Calculated properties

1. KScHf2O6 in #38, under 10 GPa: GGA-PBE largest K–ligand distance in the first coordination shell 3.539 Å, relative volume change -6.226 %
2. KCu2TaSe4 in #40, (010) biaxial strain, ε = +1%: r²SCAN largest K–ligand distance in the first coordination shell 3.945 Å, strain perpendicular to the (010) plane -0.735 %
3. KBiSn2O6 in Amm2, -2% uniaxial strain along [010]: GGA-PBE largest K–ligand distance in the first coordination shell 3.617 Å, avg. transverse strain εT 0.546 %
4. K4Sb2O5 in #38, uniaxial strain ∥ [001]: -3.6%: GGA-PBE largest K–ligand distance in the first coordination shell 2.920 Å, avg. transverse strain εT 0.710 %
5. K5RbS6 in #38, (100) biaxial strain, ε = -1.5%: GGA-PBE largest K–ligand distance in the first coordination shell 3.337 Å, strain perpendicular to the (100) plane 1.378 %
6. KMnS2 in C2/c, -0.8% uniaxial strain along [100]: GGA-PBE largest K–ligand distance in the first coordination shell 3.527 Å, avg. transverse strain εT 0.211 %
7. KHg in #2: GGA-PBEsol largest K–ligand distance in the first coordination shell 4.283 Å
8. KBiHf2O6 in #25, under 7.5 GPa: GGA-PBEsol largest K–ligand distance in the first coordination shell 3.495 Å, relative volume change -4.468 %
9. KLiTa2O6 in C2, +2% biaxial strain in the (010) plane: GGA-PBEsol largest K–ligand distance in the first coordination shell 3.248 Å, strain perpendicular to the (010) plane -1.403 %
10. K2Se3 in #36, (010) biaxial strain, ε = -1%: LDA largest K–ligand distance in the first coordination shell 3.656 Å, strain perpendicular to the (010) plane 0.890 %
11. KLaZr2O6 in #25: GGA-PBEsol largest K–ligand distance in the first coordination shell 3.552 Å
12. K4NaCl5 in C2/m, +1% biaxial strain in the (001) plane: GGA-PBE largest K–ligand distance in the first coordination shell 3.226 Å, strain perpendicular to the (001) plane -0.695 %
13. KBiRu2O6 in #44, uniaxial strain ∥ [001]: -3%: r²SCAN largest K–ligand distance in the first coordination shell 2.636 Å, avg. transverse strain εT 1.121 %
14. ordered KCl0.75Br0.25 in #47, (010) biaxial strain, ε = +1.2%: LDA largest K–ligand distance in the first coordination shell 3.762 Å, strain perpendicular to the (010) plane -0.990 %
15. KTlAl2F8 in #65, (001) biaxial strain, ε = -1%: GGA-PBEsol largest K–ligand distance in the first coordination shell 2.856 Å, strain perpendicular to the (001) plane 0.488 %
16. K2BiSbF12 in #65, uniaxial strain ∥ [100]: +3%: GGA-PBEsol largest K–ligand distance in the first coordination shell 2.688 Å
17. K2Sn2Se5 in C2/c, at 3 GPa: r²SCAN largest K–ligand distance in the first coordination shell 4.101 Å, relative volume change -9.844 %
18. KSrFe4As4 in #12, uniaxial strain ∥ [001]: -0.5%: GGA-PBEsol largest K–ligand distance in the first coordination shell 3.846 Å
19. RbKS3 in Cmc21, +1.5% uniaxial strain along [001]: GGA-PBEsol largest K–ligand distance in the first coordination shell 3.676 Å, avg. transverse strain εT -0.343 %
20. K2S3 in #36, (001) biaxial strain, ε = -1.5%: GGA-PBEsol largest K–ligand distance in the first coordination shell 3.564 Å, strain perpendicular to the (001) plane 1.313 %
21. RbKAu6S4 in #8, uniaxial strain ∥ [001]: -2.25%: GGA-PBE largest K–ligand distance in the first coordination shell 4.004 Å, avg. transverse strain εT 1.046 %
22. K2CoTiO4 in #25, under 4 GPa: GGA-PBEsol largest K–ligand distance in the first coordination shell 3.028 Å, relative volume change -3.737 %
23. K2GeAs2 in Ibam, +1% biaxial strain in the (001) plane: GGA-PBEsol largest K–ligand distance in the first coordination shell 3.567 Å, strain perpendicular to the (001) plane -0.238 %
24. RbKDy2S4 in #12, (001) biaxial strain, ε = -3%: GGA-PBE largest K–ligand distance in the first coordination shell 3.247 Å, strain perpendicular to the (001) plane 1.663 %
25. K2Te3 in Pnma, +2.25% biaxial strain in the (001) plane: GGA-PBEsol largest K–ligand distance in the first coordination shell 3.875 Å, strain perpendicular to the (001) plane -1.967 %